DFT results

bare Mo(110) slab, MoO2Cl2 adsorbed on a full inhibitor layer of N,N-dimethylaniline (bound by PhNMe2 → C8H10N* + ½ H2; 2.0 per nm²), 1.54 nm² cell | transition-state theory on r2SCAN+rVV10 (remark: not checked against measurements; with estimated vibrations) | Arrhenius activation energy for molecular desorption (400 °C): 3.10 eV | log10 A (s⁻¹), molecular desorption, 400 °C: 18.2 | log10(k_des/s⁻¹) for molecular desorption at 250 °C: -11.7 | log10(k_des/s⁻¹) for molecular desorption at 400 °C: -5.0 | log10(k_des/s⁻¹) for molecular desorption at 550 °C: -0.8
bare Si(100) in the p(2×2) buckled-dimer reconstruction, (tert-butyl)phosphine adsorbed, 1.18 nm² cell | transition-state theory on optB88-vdW//r2SCAN+rVV10 (remark: not checked against measurements) | Arrhenius activation energy for molecular desorption (250 °C): 1.56 eV | log10(k_des/s⁻¹) for molecular desorption at 150 °C: -1.4 | log10(k_des/s⁻¹) for molecular desorption at 250 °C: 2.2 | log10(k_des/s⁻¹) for molecular desorption at 350 °C: 4.6 | log10(k_des/s⁻¹) for molecular desorption at 450 °C: 6.3
O-terminated TiN(111) with 1 ML O on the sites of the next N layer and H on 1/3 of the O atoms, 3-hexyne adsorbed, 0.93 nm² cell | transition-state theory on rev-vdW-DF2//r2SCAN+rVV10 (remark: not checked against measurements) | Arrhenius activation energy for molecular desorption (250 °C): 0.69 eV | log10(k_des/s⁻¹) for molecular desorption at 150 °C: 9.1 | log10(k_des/s⁻¹) for molecular desorption at 250 °C: 10.7 | log10(k_des/s⁻¹) for molecular desorption at 350 °C: 11.7 | log10(k_des/s⁻¹) for molecular desorption at 450 °C: 12.4
bare W(110), tetrakis(dimethylamido)hafnium adsorbed on a full inhibitor layer of (diethylamino)trimethylsilane (bound by SiMe3(NEt2) → SiC7H18N* + ½ H2; 2.0 per nm²), 1.48 nm² cell | transition-state theory on optB88-vdW//r2SCAN+rVV10 (remark: not checked against measurements; its electronic state is in doubt; with estimated vibrations) | Arrhenius activation energy for molecular desorption (250 °C): 0.91 eV | log10(k_des/s⁻¹) for molecular desorption at 150 °C: 8.2 | log10(k_des/s⁻¹) for molecular desorption at 250 °C: 10.3 | log10(k_des/s⁻¹) for molecular desorption at 350 °C: 11.7
bare Cu(111) slab, bis(ethylcyclopentadienyl)ruthenium adsorbed on a full inhibitor layer of pyrrole (bound by pyrrole → C4H4N* + ½ H2; 4.0 per nm²), less one molecule per cell,, 1.48 nm² cell | transition-state theory on rev-vdW-DF2//r2SCAN+rVV10 (remark: not checked against measurements; with estimated vibrations) | Arrhenius activation energy for molecular desorption (250 °C): 0.84 eV | log10(k_des/s⁻¹) for molecular desorption at 150 °C: 8.2 | log10(k_des/s⁻¹) for molecular desorption at 250 °C: 10.1 | log10(k_des/s⁻¹) for molecular desorption at 350 °C: 11.4
amorphous Si3N4 with 4.3×10¹⁴ cm⁻² NH2 and 4.3×10¹⁴ cm⁻² NH, Hf(NO3)4 adsorbed on a full inhibitor layer of acetic acid (bound by AcOH + NH2* → C2H3O2* + NH3; 4.3 per nm²), 1.16 nm² cell | transition-state theory on HSE06-D3(BJ)//r2SCAN+rVV10 (remark: not checked against measurements; one patch of a glass that a learned potential made; the slab has a lower form; with estimated vibrations) | Arrhenius activation energy for molecular desorption (250 °C): 1.09 eV | log10(k_des/s⁻¹) for molecular desorption at 150 °C: 7.6 | log10(k_des/s⁻¹) for molecular desorption at 250 °C: 10.1 | log10(k_des/s⁻¹) for molecular desorption at 350 °C: 11.8
hydroxylated monoclinic ZrO2 (-111) surface with a bridging OH density of 4.5 nm⁻², MoCl5 adsorbed on a full inhibitor layer of acetic acid (bound by AcOH + OH* → C2H3O2* + H2O; 4.5 per nm²), less one molecule per cell,, 1.33 nm² cell | transition-state theory on rev-vdW-DF2//r2SCAN+rVV10 (remark: not checked against measurements; with estimated vibrations) | Arrhenius activation energy for molecular desorption (400 °C): 0.71 eV | log10(k_des/s⁻¹) for molecular desorption at 250 °C: 10.9 | log10(k_des/s⁻¹) for molecular desorption at 400 °C: 12.5
amorphous WO3 with an OH density of 4.1 nm⁻², as a model of native W oxide, Mo(CO)6 adsorbed, 1.46 nm² cell | transition-state theory on optB88-vdW//r2SCAN+rVV10 (remark: not checked against measurements; one patch of a glass that a learned potential made) | Arrhenius activation energy for molecular desorption (250 °C): 0.60 eV | log10(k_des/s⁻¹) for molecular desorption at 150 °C: 9.5 | log10(k_des/s⁻¹) for molecular desorption at 250 °C: 10.9 | log10(k_des/s⁻¹) for molecular desorption at 350 °C: 11.8 | log10(k_des/s⁻¹) for molecular desorption at 450 °C: 12.5
amorphous SiO2 with 4.1×10¹⁴ OH/cm², trimethylaluminium adsorbed on a full inhibitor layer of acetic acid (bound by AcOH + OH* → C2H3O2* + H2O; 3.4 per nm²), 1.45 nm² cell | transition-state theory on ωB97M-V//r2SCAN+rVV10 (remark: not checked against measurements; one patch of a glass that a learned potential made; the slab has a lower form; with estimated vibrations) | Arrhenius activation energy for molecular desorption (250 °C): 1.20 eV | log10(k_des/s⁻¹) for molecular desorption at 150 °C: 4.6 | log10(k_des/s⁻¹) for molecular desorption at 250 °C: 7.3 | log10(k_des/s⁻¹) for molecular desorption at 350 °C: 9.1
bare a-HfO2, MoO2Cl2 adsorbed, 1.19 nm² cell | transition-state theory on HSE06-D3(BJ)//r2SCAN+rVV10 (remark: not checked against measurements; one patch of a glass that a learned potential made) | Arrhenius activation energy for molecular desorption (250 °C): 3.12 eV | log10(k_des/s⁻¹) for molecular desorption at 150 °C: -19.1 | log10(k_des/s⁻¹) for molecular desorption at 250 °C: -12.0 | log10(k_des/s⁻¹) for molecular desorption at 350 °C: -7.2 | log10(k_des/s⁻¹) for molecular desorption at 450 °C: -3.8
amorphous Ta2O5 with 4.7×10¹⁴ OH/cm², dimethylbis(methylcyclopentadienyl)hafnium adsorbed, 1.27 nm² cell | transition-state theory on optB88-vdW//r2SCAN+rVV10 (remark: not checked against measurements; one patch of a glass that a learned potential made; the slab has a lower form) | Arrhenius activation energy for molecular desorption (250 °C): 1.46 eV | log10(k_des/s⁻¹) for molecular desorption at 150 °C: 1.0 | log10(k_des/s⁻¹) for molecular desorption at 250 °C: 4.3 | log10(k_des/s⁻¹) for molecular desorption at 350 °C: 6.6 | log10(k_des/s⁻¹) for molecular desorption at 450 °C: 8.2
model native oxide of Mo: a-MoO3, 4.1 OH nm⁻², butanal adsorbed, 1.46 nm² cell | transition-state theory on ωB97M-V//r2SCAN+rVV10 (remark: not checked against measurements; one patch of a glass that a learned potential made) | Arrhenius activation energy for molecular desorption (250 °C): 0.86 eV | log10(k_des/s⁻¹) for molecular desorption at 150 °C: 7.2 | log10(k_des/s⁻¹) for molecular desorption at 250 °C: 9.2 | log10(k_des/s⁻¹) for molecular desorption at 350 °C: 10.5 | log10(k_des/s⁻¹) for molecular desorption at 450 °C: 11.4
amorphous Al2O3 with 7.2×10¹⁴ OH/cm², chlorotrimethylsilane adsorbed, 1.11 nm² cell | transition-state theory on ωB97M-V//r2SCAN+rVV10 (remark: not checked against measurements; one patch of a glass that a learned potential made; the slab has a lower form) | Arrhenius activation energy for molecular desorption (250 °C): 0.64 eV | log10(k_des/s⁻¹) for molecular desorption at 150 °C: 8.8 | log10(k_des/s⁻¹) for molecular desorption at 250 °C: 10.3 | log10(k_des/s⁻¹) for molecular desorption at 350 °C: 11.3 | log10(k_des/s⁻¹) for molecular desorption at 450 °C: 12.0
bare Ru(0001), dicarbonyl(methylcyclopentadienyl)(nitrosyl)molybdenum adsorbed, 1.01 nm² cell | transition-state theory on optB88-vdW//r2SCAN+rVV10 (remark: not checked against measurements) | Arrhenius activation energy for molecular desorption (250 °C): 4.07 eV | log10(k_des/s⁻¹) for molecular desorption at 150 °C: -27.1 | log10(k_des/s⁻¹) for molecular desorption at 250 °C: -17.9 | log10(k_des/s⁻¹) for molecular desorption at 350 °C: -11.6 | log10(k_des/s⁻¹) for molecular desorption at 450 °C: -7.1
amorphous TiO2 with 4.1×10¹⁴ OH/cm², tricarbonyl(trimethylenemethane)ruthenium adsorbed on a full inhibitor layer of aniline (bound by aniline + OH* → C6H6N* + H2O; 2.7 per nm²), 1.46 nm² cell | transition-state theory on r2SCAN+rVV10 (remark: not checked against measurements; one patch of a glass that a learned potential made; with estimated vibrations) | Arrhenius activation energy for molecular desorption (250 °C): 0.81 eV | log10 A (s⁻¹), molecular desorption, 250 °C: 17.6 | log10(k_des/s⁻¹) for molecular desorption at 150 °C: 7.9 | log10(k_des/s⁻¹) for molecular desorption at 250 °C: 9.8 | log10(k_des/s⁻¹) for molecular desorption at 350 °C: 11.0
bare C54-TiSi2(001), MoO2Cl2 adsorbed on a full inhibitor layer of 3-hexyne (bound by hexyne → C6H9* + H*; 2.6 per nm²), 1.57 nm² cell | transition-state theory on optB88-vdW//r2SCAN+rVV10 (remark: not checked against measurements; the slab has a lower form; with estimated vibrations) | Arrhenius activation energy for molecular desorption (400 °C): 2.88 eV | log10(k_des/s⁻¹) for molecular desorption at 250 °C: -8.6 | log10(k_des/s⁻¹) for molecular desorption at 400 °C: -2.3 | log10(k_des/s⁻¹) for molecular desorption at 550 °C: 1.6